## Ba3Ti2PbO9 [P-3m1], neutral Pb interstitial, 30-atom cell
r2SCAN results
largest displacement of a host atom: 0.840 Å

## IrCu8 [I4/mmm], neutral C interstitial, 27-atom cell
r2SCAN results
largest displacement of a host atom: 0.135 Å